Formula & Symmetry & System & Theory & Remark & Result \\
\hline
CuFeSc2O5 & P-6m2 & - & HSE06 hybrid DFT & - & magnetization M 0.0 μB per atom \\
La3Zr5Ta2 & P2_1/m & - & r2SCAN meta-GGA & the magnetic order is undecided & maximum local magnetic moment 0.17 μ_B; magnetisation μ0M 0.00 T; modulus of the electron spin polarization P(EF) 4 %; energy gain of the FM state over the most stable alternative spin configuration 0.0 meV per magnetic atom \\
Ti4Mo2Mn7 & R-3m & - & r2SCAN meta-GGA & - & maximum local magnetic moment 2.66 μ_B; magnetisation μ0M 0.00 T; modulus of the electron spin polarization P(EF) 0.00 % \\
Li2Hf2IrPtAlSn & Cc & (221) surface & r2SCAN meta-GGA & may be polar & surface energy 1.8 J/m2 \\
CaNb6Ga & Cmcm & - & r2SCAN meta-GGA & - & ΔHf -0.1 eV/atom \\
elpasolite Cs2NaMoCl6 & - & - & r²SCAN+U+rVV10 & - & ΔHf -2.0 eV/atom \\
Cu5GaO4 & C2 & - & r2SCAN meta-GGA & - & crystallographic density Dx 5.55 g cm⁻³; energy above the lowest-energy combination of other phases 180 meV/atom; E_coh 4.10 eV/atom \\
Co2Zn3Sb4 & P-1 & - & r²SCAN+rVV10 & - & ΔHf 0.0 eV/atom \\